Computed values

* HNMe2 adsorbed on bare Nb(110), coverage 0.81 per nm², intact: rev-vdW-DF2 (remark: the same calculation in r2SCAN+rVV10 missed its lab check) electronic adsorption energy ΔE_ads, exothermic negative -1.14 eV
* hydroxylated α-Al2O3(0001), with 15.3 bridging OH per nm², band of the bend of OH bonded to two Al (the higher in wavenumber of 2 such; 2 modes per cell) at the reacting site before the step O-SiMe3* + TiCl4 → O-TiCl3* + SiMe3Cl (earlier: SiMe3(NMe2) binds at O-H and loses NMe2 as HNMe2), 1.4 nm² cell: DFT (PBEsol) (remark: not checked against measurements) IR band intensity per simulation cell (electric field along the surface normal) 100 km/mol
* uncovered (110) surface of SnO2 with the rutile structure, ordered monolayer of the phosphonic acid C6H6F9O3P (R-PO(OH)2 → RPO3H* + H*, R = 1H,1H,2H,2H-perfluorohexyl, H* on a surface anion): r2SCAN+rVV10 on rev-vdW-DF2 geometries (remark: not checked against measurements; sensitive to the slab's thickness; a small difference, which magnifies errors; at one density or more, protons moved, so the layer isn't quite the equation's product) incremental reaction energy per added molecule (1.86 → 2.33 nm⁻², negative if exothermic) -4.2 eV
* W at the coincidence boundary between Cu (111) and Ru (0001), solute coverage 1 atom per 0.72 nm², 13:12 coincidence cell, 16.1° rotation, Ru strained -2.7% and -2.7%: r2SCAN meta-GGA (remark: not checked against measurements; an idealized interface, with no sites tried inside the Ru; the conductor would break within itself first) solute energy on the Ru cleavage surface minus that on a substitutional site in bulk Cu (negative means segregation) -0.42 eV
* anatase TiO2 with 1 In for Ti and 1 interstitial Li in 16 formula units, lowest arrangement found, stress-free, space group P1, the ideal anatase cell's axes a ≤ b: DFT (PBEsol) (remark: not checked against measurements; functionals give different space groups; the cell is polar, so this may be a frozen ferroelectric's response; includes local shifts around the defects) formal-charge ionic polarization 1.9 μC/cm2
* a-In–Ga–Zn–O with cation ratio In:Ga:Zn = 1:4:1, O atom (bonded to 1 In, 1 Ga and 1 Zn; 3.40 Å from the defect) at an O vacancy (charge 0; the missing O was bonded to 1 In and 2 Ga; nearest metals Ga at 1.3 Å, In at 1.9 Å, Ga at 2.0 Å, Zn at 3.3 Å and Ga at 3.4 Å): LAK on r2SCAN geometries (remark: such values missed their lab check; a learned potential made the glass) ¹⁷O NMR quadrupolar coupling parameter C_Q 4.86 MHz
* monoclinic hafnium oxide, Sr_Hf–Ti_Hf, charge -1, spin 1/2, about C1 symmetry, nucleus: Hf with 7 O at 1.98 to 2.31 Å, 2.2 Å from the atom with the most spin: r2SCAN on HSE06 geometries (remark: this charge is never the stable one; the isotropic part lacks core polarization) ¹⁷⁷Hf Fermi contact hyperfine interaction -18.0 MHz, ¹⁷⁷Hf anisotropic hyperfine parameter b (A∥ = a + 2b) 0.62 MHz
* amorphous SiO2 with 1.4 free OH per nm², etch step (*O)2SiF2 + HF(g) + H2O(g) → (*O)SiF3 + *OH + H2O(g) (HF breaking the Si-O back bond, with H2O as the proton's relay; once the site has reacted with 1 HF), at the Si that starts bonded to F at 1.58, F at 1.58, O at 1.59 and O at 1.60 Å, whose 1.60 Å bond breaks, 1.45 nm² cell: r2SCAN+rVV10 (remark: this method missed its lab check on barriers; a better way to the gas may need less; a higher saddle may lie on the way; one patch of a glass that a learned potential made; one site of one small amorphous model; the saddle covers only a later part of the step; the saddle may be that of another motion; the surface is metastable, as it has a lower form) effective barrier (largest energy rise from an earlier to a later state along the pathway, including desorption) 1.21 eV
* pristine GaN(10-10), band of the skeletal bend at N bonded to two C and two Ga (mixed with the skeletal bend at Ga bonded to four N; rock of CH3 bonded to N; the higher in wavenumber of 2 such; one mode per cell) at the reacting site after the step Hf(NMe2)4 → Hf(NMe2)3* + NMe2*, supercell cross-section 1.0 nm²: r2SCAN+rVV10 (remark: not checked against measurements; the product may have lower forms) IR band intensity per simulation cell (electric field along the surface normal) 0.5 km/mol
* amorphous GaZnO_x (Ga/Zn = 1/1), H atom (neighbours Zn at 1.62 Å (which has 3 O), Zn at 1.69 Å (3 O); nearest O at 2.52 and 2.60 Å) at interstitial H (charge -1; as H on metal; nearest metals Zn at 1.6 Å, Zn at 1.7 Å, Ga at 3.2 Å, Ga at 3.2 Å and Ga at 3.5 Å): LAK on r2SCAN geometries (remark: such values missed their lab check, which had only other elements; a learned potential made the glass; usually not the lowest form at this charge; includes a lasting rearrangement of the glass) C_Q(²H) 0.089 MHz, quadrupolar asymmetry 0.13
* V_Ga near the interface of Si3N4 on the polar faces of Al0.25Ga0.75N, 3.9 Å into the Al0.25Ga0.75N from interface 2 (N-face (000-1) Al0.25Ga0.75N against Si3N4), site bonded to 4 N: r2SCAN meta-GGA (remark: one site in one model; a nearby site is lower; a lower state of another sort isn't counted; the same calculation in HSE06 missed its lab check) effective correlation energy U_eff at charge state 0 0.61 eV
* a single Al adatom on monolayer MoS2 under 3% of biaxial tension: r2SCAN+rVV10 (remark: this method missed its lab check on barriers; may depend on the cell and k-mesh) E_d (hopping, easiest direction) 0.284 eV
* cubic gallium arsenide, Ga_As–H_i, μ_tot(q = +1) = 0 μB, μ_tot(q = 0) = 1 μB: HISS + one-dimensional multiphonon theory with HSE06 coupling (remark: the spin is unsure; near or past the s-wave limit, so it only shows fast capture; such values missed their lab check badly, and real capture can be far faster) direct multiphonon hole capture cross-section at 300 K, charge state 0 2e-13 cm²
* Sn_Ni substitutional defect in amorphous Ni55W45, mean value over the sites sampled: PBEsol on r2SCAN geometries (remark: not checked against measurements; a learned potential made the glass; only 1 site gave a value; sites were chosen for an easy hop of the host's atom) attractive interaction energy with a neighbouring Ni vacancy (negative if repulsive) -0.36 eV
* bare θ-TaN(0001), ending in Ta, surface Ta atom (bonded to 3 N, and to 2 C and O of the adsorbate; level with the adsorbate-free surface's top heavy atom; one of 2 alike) beside reacted hexafluoroacetylacetone (enol) (split into C5HF6O2 (on Ta) and H (on Ta)), at a coverage of 1.12/nm²: r2SCAN ΔSCF on r2SCAN+rVV10 geometries (remark: its lab check passed, but had no case like this; the surface is metastable, as it has a lower form; other products may be lower) Ta 4f7/2 CLS relative to the substrate component -0.60 eV, initial-state part of BE(Ta 4f7/2) − BE(substrate Ta 4f7/2) -0.29 eV, final-state relaxation term in BE(Ta 4f7/2) − BE(substrate Ta 4f7/2) -0.31 eV
* pristine cobalt (0001) substrate, S atom (bonded to H and C, and to 2 Co of the surface) of intact adsorbed PhSH, at a coverage of 1.19/nm²: RPBE ΔSCF on r2SCAN+rVV10 geometries (remark: its lab check passed, but had no case like this; at best metastable, as a reacted form is lower) S 2p3/2 binding energy (referenced to the Fermi level, calibrated to one measured line) 163.94 eV